Simulation summary

According to MACE-MPA-0 (machine-learned potential), C1 Ta1 Ti3 [Pm-3m] has a longitudinal speed of sound in a polycrystal of 5.461 km/s, a transverse speed of sound in a polycrystal of 2.722 km/s and an elastic Debye temperature of 370.9 K.
According to GGA-PBEsol, O8 P1 Sc2 V1 [I-4m2] has a longitudinal speed of sound in a polycrystal of 8.165 km/s, a transverse speed of sound in a polycrystal of 4.208 km/s and an elastic Debye temperature of 629.4 K.
At the r²SCAN level, ScVO$_{4}$ (scandium vanadate) [P2/c] shows a longitudinal speed of sound in a polycrystal of 7.502 km/s, a transverse speed of sound in a polycrystal of 3.708 km/s and an elastic Debye temperature of 570.5 K.
According to GGA-PBEsol, H2 K1 Pd1 Rb1 [Cmcm] has a longitudinal speed of sound in a polycrystal of 2.877 km/s, a transverse speed of sound in a polycrystal of 1.602 km/s and an elastic Debye temperature of 191.0 K.
According to GGA-PBEsol, As5 Ga6 Sb1 [Cm] has a longitudinal speed of sound in a polycrystal of 4.585 km/s, a transverse speed of sound in a polycrystal of 2.672 km/s and an elastic Debye temperature of 306.4 K.
According to HSE, Al3 Hf1 In1 V2 [Fmm2] has a longitudinal speed of sound in a polycrystal of 5.944 km/s, a transverse speed of sound in a polycrystal of 3.438 km/s and an elastic Debye temperature of 447.8 K.
According to PET-OMat-S (machine-learned potential), Co6 Nb1 Ta1 [Fm-3m] has a longitudinal speed of sound in a polycrystal of 5.797 km/s, a transverse speed of sound in a polycrystal of 3.245 km/s and an elastic Debye temperature of 469.0 K.
At the GGA-PBEsol level, B20 cobalt monosilicide shows a longitudinal speed of sound in a polycrystal of 7.765 km/s, a transverse speed of sound in a polycrystal of 4.327 km/s and an elastic Debye temperature of 654.0 K. As measured, CoSi (P213) has a Debye temperature of 510 K (calorimetric).
According to PET-OMat-S (machine-learned potential), Ir1 Sn1 Ta1 [F-43m] has a longitudinal speed of sound in a polycrystal of 4.546 km/s, a transverse speed of sound in a polycrystal of 2.253 km/s and an elastic Debye temperature of 276.7 K.
According to GGA-PBEsol, Ag1 Cu1 Se4 Y2 [Cm] has a longitudinal speed of sound in a polycrystal of 3.707 km/s, a transverse speed of sound in a polycrystal of 1.944 km/s and an elastic Debye temperature of 226.1 K.
According to GGA-PBEsol, In4 N2 P1 Sb1 [Pm] has a longitudinal speed of sound in a polycrystal of 4.218 km/s, a transverse speed of sound in a polycrystal of 2.052 km/s and an elastic Debye temperature of 247.5 K.
According to SevenNet-0+D3(BJ) (machine-learned potential), Al1 Be4 Ir1 [F-43m] has a longitudinal speed of sound in a polycrystal of 6.229 km/s, a transverse speed of sound in a polycrystal of 3.250 km/s and an elastic Debye temperature of 515.2 K.